{"formula": "bare monoclinic ZrO2(001)", "case": "ordered monolayer of the alcohol C10H5F17O (R-OH → RO* + H*, R = 1H,1H,2H,2H-perfluorodecyl, H* on a surface anion), 3.73 molecules per nm², 1 per cell", "xc": "rev-vdW-DF2", "number of gauche bonds in the tails [per cell]": 0, "mean number of bonds to the surface [per molecule]": 2, "mean bond length from the molecule's O to the surface's Zr [Å]": 2.20}
{"formula": "bare MgO(100)", "case": "ordered monolayer of the carboxylic acid C5H10O2 (R-COOH → RCOO* + H*, R = butyl, H* on a surface anion), 4.55 molecules per nm², 2 per cell", "xc": "rev-vdW-DF2", "number of gauche bonds in the tails [per cell]": 0, "mean number of bonds to the surface [per molecule]": 2, "mean bond length from the molecule's O to the surface's Mg [Å]": 2.05}